DFT results

1. CaB2S3O13 (P21/m, #11): r2SCAN energy separation between the two highest valence bands 0.00 eV
2. HgK2Se2 (C2/m, #12): r²SCAN+rVV10 energy separation between the two highest valence bands 0.02 eV
3. Rb3NaW2O8 (P-3m1): r2SCAN energy separation between the two highest valence bands 0.00 eV
4. Sr5Au2O8 (I4/mmm): r2SCAN energy separation between the two highest valence bands 0.14 eV
5. spinel Al2HgS4: r2SCAN energy separation between the two highest valence bands 0.00 eV
6. CaBi3O13P3 (P21/m, #11): r2SCAN energy separation between the two highest valence bands 0.61 eV
7. C6H5Cu2N5 (P21/c): r²SCAN+rVV10 energy separation between the two highest valence bands 0.00 eV
8. C18H12ClN2O2Rh (P-1, #2): r²SCAN+rVV10 energy separation between the two highest valence bands 0.11 eV